Compound  measured  Functional  Computed band gap [eV]
A15 Nb3Rh  band gap 0 eV (A15, a metal, no gap)  sX-LDA  0.00